DFT results

Formula	Space group	System	Theory	Remark	Result
Li2Al3Ag3	Pmmm	superlattice with 1/1 periodicity	PET-MAD-S 1.6 (machine-learned potential)	-	E_f -0.15 eV per atom
ordered BaSn0.5Ge0.5O3	P4/mmm	superlattice with 1/1 periodicity	PBE	-	theoretical band gap 0.00 eV
Bi2Se2Te	-	2D slab, bilayer, 0° twist, Se atop Se	PBE+D3(BJ)	-	ionization potential 5.63 eV
LaYNi2C4	Pmm2	superlattice with 2/2 periodicity	PBE	-	volumetric mass density 6.200 g cm⁻³; avg. NN distance rNN 1.856 Å; cell length a 3.801 Å; b lattice parameter 4.551 Å; c-axis lattice parameter 12.18 Å; avg. distance from La to its 14 NNs 2.890 Å
Bi2SeTe2	-	2D slab, parallel-stacked bilayer, Te on top of Se	PBE+D3(BJ)	-	cell length a 4.277 Å; avg. NN distance rNN 3.051 Å; vertical distance between the top and bottom atoms 17.18 Å; spacing d between monolayer centers in the bilayer 9.938 Å
Ga4PAsSb2	Cm	-	LDA	doubtful: it includes the strain energy of another functional's geometry	E_f -0.18 eV per atom
LaLuGeI2	-	sheet, two layers, turned 180°, I over Lu	HSE06	doubtful: the run may have ended in a false, metastable or unconverged electronic or spin state	ionization potential 4.35 eV
ordered TiTa0.5Nb0.5Ru2	P4/mmm	-	PBEsol	-	mean atomic volume 14.8 A^3/atom
Ti2NiCu	P4/nmm	-	BLYP	doubtful: it includes the strain energy of another functional's geometry	E_f -0.24 eV per atom
ScBiSe2Te	-	2D slab, 180°-twisted bilayer with Te directly above non-interfacial Se	HSE06	doubtful	ionization potential 3.89 eV
NiPd	P4/nmm	superlattice with 2/2 periodicity	PBE	-	DOS within ~0.4 eV of EF 1.415 states/eV per atom; degree of spin polarisation around EF -54.47 %; highest spin magnetic moment among all atomic sites 0.780 μB
ordered ZnSe0.5Te0.25S0.25	Pm	superlattice with 1/1 periodicity	Stillinger-Weber (force field)	-	arithmetic mean of the Voigt and Reuss shear moduli 33.68 GPa; Hill-averaged Young's modulus 88.44 GPa; highest Gamma-point phonon wavenumber of the calculated cell 421.1 cm-1
MgCuO2	P-6m2	-	PBEsol	-	E_f -1.65 eV per atom
TiVGe2	Immm	-	r²SCAN	-	E_f -0.30 eV per atom
LiAgGa2O4	P3m1	superlattice with 1/1 periodicity	SevenNet-0 (machine-learned potential)	-	compression modulus 90 GPa
MoTe2	-	sheet, two layers, parallel, Te over a hollow	r²SCAN	doubtful	ionization potential 4.94 eV